First-principles data

When scandium-doped wurtzite AlN (8.33% of cation sites) ((0001) film, -2% epitaxial strain, one Al44Sc4N48 SQS supercell, single-domain state) is calculated with DFT-PBEsol (remark: not checked against measurements), the piezoelectric constant e33 is 1.36 C m⁻², the piezoelectric constant e31 is -0.76 C m⁻², the piezoelectric constant e15 is -0.47 C m⁻² and the piezoelectric modulus e31,f of a laterally clamped film is -1.22 C m⁻². We ran optB88-vdW//rev-vdW-DF2 on SiH3* dissociation to SiH2* + H* on the CoSi(100) surface exposing both Co and Si (remark: not checked against measurements) and found that its reaction energy for separately adsorbed reactants and products is 0.09 eV. We ran ωB97M-V/SMD//B3LYP-D4 on the first transition state for cleavage of the Si-N bond in the silicon nitride cluster model Si(NH2)2F-NHSiH3 by aqueous HF2⁻ (6 further explicit waters, etchant at 1 mol/L, associative path; at this point: Si-F forms) and found that its Wiberg index of the scissile Si–N bond to the leaving group is 0.83, its IAO charge on the central Si atom is 1.90 e, its IAO charge on the leaving N is -1.20 e and its WBI(Si–F, forming) is 0.05. When the reaction Al(CH3)3(g) → Al(CH3)2* + CH3* (dissociative adsorption) at the two atoms of one dimer (bare As and bare As) on clean GaAs(001)-β2(2×4) (the dimer is a top one, 2.55 nm² cell) is calculated with r2SCAN+rVV10, the Al–As distance for the bond formed in the reaction, in the product is 2.49 Å and the C–As distance for the bond formed in the reaction, in the product is 1.96 Å. When the reaction BF2(OH2)(g) → BF2(g) + H2O(g) is calculated with r2SCAN-D4//ωB97X-D3(BJ) (remark: not checked against measurements), the bond dissociation energy at 0 K is 0.30 eV. When Al(CH3CH(CH2)CH3)(acac) adsorbed on Al/Sc-terminated Al3Sc(111) (acac: acetylacetonate) is calculated with rev-vdW-DF2, the shortest adsorbate-surface Al-Al bond length is 2.59 Å, the minimum adsorbate–surface Al–Sc distance is 2.94 Å, the minimum adsorbate–surface C–Sc distance is 2.63 Å, the minimum adsorbate–surface O–Sc distance is 2.36 Å, the minimum adsorbate–surface C–Al distance is 2.17 Å and the minimum adsorbate–surface O–Al distance is 1.92 Å. When the gas-phase reaction Co(SiH3)(CO)4 → Co(CO)4 + SiH3 is calculated with a collision-limit estimate on PBE0-D3(BJ) (remark: not checked against measurements), the upper bound on log10(k∞/s⁻¹) at 200 °C is -5.7, the upper bound on log10(k∞/s⁻¹) at 300 °C is -1.4 and the upper bound on log10(k∞/s⁻¹) at 400 °C is 1.7. When a surface Ru atom (bonded to H and 9 Ru; 1.2 Å below the adsorbate-free surface's top heavy atom) beside intact adsorbed NEt3 on Ru(0001)-(2×2) with 0.25 ML of O in hcp sites (adsorption density 0.99 nm⁻²) is calculated with r2SCAN+rVV10, the interatomic distance between bonded Ru and H atoms is 1.96 Å, the Ru-Ru bond length (min) is 2.57 Å and the max. Ru-Ru bond distance is 2.72 Å. When gaseous WSF2 (name: difluorosulfidotungsten) is calculated with ωB97M-V//ωB97X-D3(BJ) (remark: not checked against measurements), the first vertical ionization energy is 8.92 eV, the adiabatic IE is 8.84 eV, the vertical first electron affinity is 1.32 eV, the AEA is 1.72 eV and the anion vertical detachment energy is 2.18 eV. We ran transition-state theory on rev-vdW-DF2//r2SCAN+rVV10 on the reaction O-Hf(C5H5)(NMe2)2* + iPrOH → O-Hf(C5H5)(NMe2)(OiPr)* + HNMe2 (co-reactant's ligand exchange; following O-H* + HfCp(NMe2)3 → O-Hf(C5H5)(NMe2)2* + HNMe2; the grafted Hf is bonded to one O of the surface) on α-cristobalite SiO2(101) terminated by 4.9 non-geminal single silanol groups per nm² (cell cross-section 1.63 nm² parallel to the surface) (remark: r2SCAN+rVV10 missed its lab check on barriers; a higher saddle may lie on the way; a lower path may exist) and found that its log10 k (s⁻¹) for barrier crossing from the adsorbed state, 100 °C is 1.7, its log10 k (s⁻¹) for barrier crossing from the adsorbed state, 200 °C is 4.1, its log10 k (s⁻¹) for barrier crossing from the adsorbed state, 300 °C is 5.6 and its log10 k (s⁻¹) for barrier crossing from the adsorbed state, 400 °C is 6.7. When gaseous GaHEt2 (name: diethylhydridogallium) is calculated with ωB97M-V without VV10//ωB97X-D3(BJ) (remark: not checked against measurements), the static electronic polarizability (αxx + αyy + αzz)/3 is 12.2 Å^3. When a 3-atom In cluster on bare monoclinic HfO2(-111) (lowest flat-lying form) is calculated with r2SCAN+rVV10, the shortest intracluster In–In distance is 2.90 Å, the d_min to surface O is 2.26 Å, the cluster charge by Bader (QTAIM) partitioning is 0.53 e, the net spin magnetization of the cluster by Hirshfeld partitioning is 0.6 μB and the binding energy of the cluster to the surface, relative to the free cluster in the same frozen geometry (positive if bound) is 3.00 eV. We ran ωB97X-D3(BJ) on gaseous SiF3(NH2)⁺ (doublet, cation of: aminotrifluorosilane) and found that its ZPVE is 0.939 eV and its highest harmonic frequency ω_max is 3510 cm⁻¹. We ran transition-state theory on HSE06-D3(BJ)//r2SCAN+rVV10 on the reaction SiH2Cl2(g) → SiHCl2* + H* (dissociative adsorption) at the two atoms of one dimer (bare Si and bare Si) on 2×1-reconstructed clean Si(001) surface at +3.0% biaxial in-plane strain (cell cross-section 2.51 nm² parallel to the surface) (remark: r2SCAN+rVV10 missed its lab check on barriers) and found that its common logarithm of the barrier-crossing frequency per free site, in s⁻¹, from the gas at 1 Torr and 400 °C is 3.8, its common logarithm of the barrier-crossing frequency per free site, in s⁻¹, from the gas at 1 Torr and 600 °C is 3.3, its common logarithm of the barrier-crossing frequency per free site, in s⁻¹, from the gas at 1 Torr and 800 °C is 3.0, its common logarithm of the barrier-crossing frequency per free site, in s⁻¹, from the gas at 1 Torr and 1000 °C is 2.8, its log10 k (s⁻¹) for barrier crossing from the adsorbed state, 400 °C is 10.4 and its log10 k (s⁻¹) for barrier crossing from the adsorbed state, 600 °C is 10.7. We ran DFT-HSE06 on substitutional As on the N site in β-trisilicon tetranitride (charge +1, spin 1/2, on the N site with 3 Si at a mean 1.73 Å, about C3h symmetry, nucleus: N with 3 Si at 1.73 Å, 5.77 Å from the atom with the most spin, mean of 2 alike) (remark: this charge is never the stable one) and found that its isotropic hyperfine parameter A_iso of ¹⁴N is 0.56 MHz, its ¹⁴N dipolar HFCC A_dip (A∥ = A_iso + 2A_dip) is 0.32 MHz, its ¹⁴N NQCC is -2.23 MHz, its EFG asymmetry (Vxx − Vyy)/Vzz is 0.00, its N↑ − N↓ in the atom's Voronoi cell is 0.005 electrons and its atomic p spin population ρp (PAW sphere) is 0.004 electrons. We ran PBEsol ΔSCF on HSE06 geometries on an O atom (bonded to 1 Si at 1.66 Å and 1 P at 1.66 Å with an angle of 148°; bonded to the added P; 0.1 Å into the Si from the Si/SiO2 interface at the channel's upper face) at a Si dangling bond (backed by two Si and one O) with P in place of the Si (charge 0; 0.5 Å into the Si from the Si/SiO2 interface at the channel's upper face) in a stack of HfO2/SiO2 on Si(001) (remark: atoms' shifts narrowly missed their lab check; one small model of the interface; includes this model's interface dipole) and found that its O 1s binding energy shift with respect to the average peak position within the amorphous SiO2 on top of the channel without the defect is -0.87 eV, its initial-state part of the O 1s shift (relative to the mean line inside the amorphous SiO2 on the channel's upper face without the defect) is 0.40 eV and its final-state (screening) part of the O 1s shift (relative to the mean line inside the amorphous SiO2 on the channel's upper face without the defect) is -1.27 eV. When the Os + S dissociation channel of the isolated OsS molecule is calculated with r2SCAN-D4//ωB97X-D3(BJ) (remark: not checked against measurements; includes a large, rough spin-orbit shift), the bond dissociation energy at 0 K is 4.30 eV. When anatase TiO2 co-doped with 1 B substituting for Ti and 1 interstitial H per 8 formula units (energetically preferred among sampled configurations, mechanically free, P1 structure, axes a ≤ b of the anatase parent cell) is calculated with DFT-PBEsol (remark: the same calculation in r2SCAN+rVV10 missed its lab check; the cell is polar, so this may be a frozen ferroelectric's response), the a-axis soft-mode frequency is 132 cm⁻¹, the soft TO mode frequency for E ∥ b is 119 cm⁻¹, the frequency of the soft mode polarized along c is 325 cm⁻¹, the relative contribution of the soft mode to the lattice dielectric constant along a is 0.19, the relative contribution of the soft mode to the lattice dielectric constant along b is 0.22 and the fraction of the c-axis ionic permittivity due to the soft mode is 0.13. When an R-stacked WS2(top)/MoS2(bottom) bilayer in the AbA CaC registry (notation starts at the bottom, capitals mark anions, common in-plane lattice imposed, charge added by symmetric dual gating, carriers thermalized at 300 K, structure kept fixed) is calculated with rev-vdW-DF2 (remark: not checked against measurements), the share of the conduction electrons in layer 1 from the bottom at n2D = 0.3×10¹³ cm⁻² is 0.93, the share of the conduction electrons in layer 2 from the bottom at n2D = 0.3×10¹³ cm⁻² is 0.07, the share of the conduction electrons in layer 1 from the bottom at n2D = 1×10¹³ cm⁻² is 0.86, the share of the conduction electrons in layer 2 from the bottom at n2D = 1×10¹³ cm⁻² is 0.14, the share of the conduction electrons in layer 1 from the bottom at n2D = 3×10¹³ cm⁻² is 0.73 and the share of the conduction electrons in layer 2 from the bottom at n2D = 3×10¹³ cm⁻² is 0.27. When an O atom (bonded to 3 In at 2.04 to 2.07 Å) in amorphous 2:2:1 indium-gallium-zinc oxide (pristine, quenched model 6) is calculated with LAK on r2SCAN geometries (remark: such values missed their lab check; a learned potential made the glass), the electric quadrupole coupling constant C_Q of the O-17 nucleus is 3.93 MHz. We ran harmonic transition-state theory on r2SCAN+rVV10//rev-vdW-DF2 on the reaction H2* + Cl* → HCl* + H* on Al-terminated θ-CuAl2(001) precovered with 9.6 Cl per nm² (1.46 nm² cell) (remark: the same calculation in rev-vdW-DF2 missed its lab check on clean surfaces' barriers; the surface itself rearranges; an adsorbed state may be short-lived; the layer has a lower arrangement that the search missed; the barrier may be too high, as the path starts above the reactants' lowest state; may include a further rebuilding of the surface) and found that its log₁₀(k1/s⁻¹), forward step, per site with θ = 1 for each adsorbed reactant, T = 200 °C is -4.6, its log₁₀(k1/s⁻¹), forward step, per site with θ = 1 for each adsorbed reactant, T = 300 °C is -2.2 and its log₁₀(k1/s⁻¹), forward step, per site with θ = 1 for each adsorbed reactant, T = 400 °C is -0.5. When the dissociation of SiH3* into SiH2* and H* on the Si-terminated TiSi(210) surface (lattice parameters b < c < a) is calculated with r2SCAN+rVV10//rev-vdW-DF2 (remark: the same calculation in rev-vdW-DF2 missed its lab check), the activation energy from the adsorbed reactant is 0.27 eV. When CH3CH2CH2CH2* on γ-TiAl(110) with Al termination is calculated with rev-vdW-DF2, the net charge of the adsorbed species by Bader analysis is -0.76 e, the work function change upon adsorption at one adsorbate per 1.37 nm² is 0.05 eV and the highest harmonic vibrational frequency of the adsorbate is 2996 cm⁻¹. We ran r2SCAN ΔSCF on r2SCAN+rVV10 geometries on a Hf atom (in Cl3Hf; bonded to 3 Cl, and to 3 O of the surface) of the adsorbed product of the step HfCl4 → HfCl3* + Cl* on bare rutile SnO2(110) (coverage 0.78 per nm²) (remark: not checked against measurements; the product may have lower forms; less sure for a transition metal in a compound) and found that its XPS chemical shift of Hf 4f7/2 vs. Hf bonded to 4 Cl in HfCl4(g) is -0.72 eV, its initial-state contribution to the Hf 4f7/2 core-level shift relative to Hf bonded to 4 Cl in gas-phase HfCl4 is 0.52 eV and its Hf 4f7/2 final-state shift (screening part only) vs. Hf bonded to 4 Cl in HfCl4(g) is -1.24 eV.